Computed values

[DFT-PBE] GeSeSnTe in Pmc2_1, orthorhombic, free-standing 2D crystal, 3 layers (remark: doubtful): electron affinity = 3.5 eV